Simulation summary

r2SCAN+U run on cubic AgCu3O2 (I4132), temperature: 300 finished: c-axis lattice thermal conductivity at 300 K from the Boltzmann transport equation with r2SCAN+U = 1.54 W m-1 K-1
r2SCAN+U run on γ′-V2O5 (Pnma), temperature: 300 finished: c-axis lattice thermal conductivity at 300 K from the Boltzmann transport equation with r2SCAN+U = 1.66 W m-1 K-1 [measured: V2O5 (Pmmn): thermal conductivity 4.4 W/(m K) (298 K)]
r2SCAN+U run on hexagonal CuCo2AuO4 (P-6m2), temperature: 300 finished: c-axis lattice thermal conductivity at 300 K from the Boltzmann transport equation with r2SCAN+U = 35.38 W m-1 K-1
r2SCAN+U run on orthorhombic NaCuO2 (Cmcm), temperature: 300 finished: c-axis lattice thermal conductivity at 300 K from the Boltzmann transport equation with r2SCAN+U = 16.36 W m-1 K-1
r2SCAN+U run on hexagonal LiLuMo3O8 (P63mc), temperature: 300 finished: c-axis lattice thermal conductivity at 300 K from the Boltzmann transport equation with r2SCAN+U = 5.23 W m-1 K-1